Within LAK + Landauer transport, F at the Σ3 (112)[1-10] CTB in BCC W (substitutional (W replaced), solute loading 8.13 atoms per nm²) (remark: the same calculation in r2SCAN missed its lab check on pure metals' clean boundaries; the solute changed the boundary's structure; may not be converged) is found to have a specific resistance added to the clean boundary's of 1.71 fΩ m², a specific resistance of 2.82 fΩ m², a mean electron reflection probability of 67.3 % and a Landauer conductance per area of 0.2391 ×10¹⁵ S/m².

oxygen at the Σ5 [001](310) symmetrical tilt grain boundary in fcc aluminum (interstitial occupancy, solute areal density of 0.99×10¹⁴ cm⁻²) was studied in r2SCAN + Landauer transport (remark: this method missed its lab check on pure metals' clean boundaries; may not be converged), where its specific resistance added to the clean boundary's equals 0.063 fΩ m², its specific resistance equals 0.409 fΩ m², its mean electron reflection probability equals 37.0 % and its Landauer conductance per area equals 0.9047 ×10¹⁵ S/m².

Cl impurity at the fcc Ir Σ9 (114)[1-10] symmetric tilt GB (substitutional (Ir replaced), solute loading 0.8 atoms per nm²) was studied in PBEsol + Landauer transport (remark: the same calculation in r2SCAN missed its lab check on pure metals' clean boundaries; a lower structure may exist; may not be converged), where its specific resistance added to the clean boundary's equals 0.024 fΩ m², its specific resistance equals 0.567 fΩ m², its mean electron reflection probability equals 53.9 % and its Landauer conductance per area equals 0.9499 ×10¹⁵ S/m².

Within r2SCAN + Landauer transport, Zn at the Σ3 CSL twist boundary on the (110) plane of bcc Mo (substitutional (Mo replaced), solute loading 2.37 atoms per nm²) (remark: this method missed its lab check on pure metals' clean boundaries; may not be converged) is found to have a specific resistance added to the clean boundary's of 0.168 fΩ m², a specific resistance of 0.928 fΩ m², a mean electron reflection probability of 51.8 % and a Landauer conductance per area of 0.5578 ×10¹⁵ S/m².